{"formula": "α-Al2O3", "sg": "R-3c, rhombohedral", "case": "Va_Al-H_i complex, charge -1, spin 1/2, about C1 symmetry, nucleus: Al with 6 O at 1.82 to 1.98 Å, 1.93 Å from the atom with the most spin", "xc": "PBEsol on HSE06 geometries", "remark": "the isotropic part lacks core polarization", "²⁷Al isotropic hyperfine coupling constant [MHz]": -16.4, "axial part b of the aluminum-27 hyperfine interaction (A∥ = A_iso + 2b) [MHz]": 0.71}
{"formula": "wurtzite AlN", "sg": "P6_3mc, hexagonal", "case": "N_Al, charge +1, spin 1/2, about Cs symmetry, nucleus: Al with 4 N at 1.86 to 2.11 Å, 3.12 Å from the atom with the most spin", "xc": "r²SCAN on HSE06 geometries", "remark": "the isotropic part lacks core polarization", "²⁷Al isotropic hyperfine coupling constant [MHz]": 27.4, "axial part b of the aluminum-27 hyperfine interaction (A∥ = A_iso + 2b) [MHz]": 3.16}